{"formula": "Hf3Mo2Pd (010) surface", "sg": "No. 65", "case": "t_film = 6.9 Å", "xc": "PBEsol", "near-Fermi-level density of states (DOS, window half-width ≈ 0.2 eV) [states/eV per atom]": 1.042}
{"formula": "Pt5NiGeSi2 (010) surface", "sg": "No. 38", "case": "t_film = 11.5 Å", "xc": "PBEsol", "near-Fermi-level density of states (DOS, window half-width ≈ 0.2 eV) [states/eV per atom]": 0.285}
{"formula": "Ti2RuRh (110) surface", "sg": "No. 225", "case": "t_film = 10.8 Å", "xc": "r2SCAN", "near-Fermi-level density of states (DOS, window half-width ≈ 0.2 eV) [states/eV per atom]": 0.608}
{"formula": "BaSr2RhO5 (010) surface", "sg": "No. 71", "case": "t_film = 5.9 Å", "xc": "r2SCAN", "near-Fermi-level density of states (DOS, window half-width ≈ 0.2 eV) [states/eV per atom]": 0.315, "spin polarization near the Fermi level [%]": -96.02, "largest local spin magnetic moment μ_spin [μ_B]": 0.464}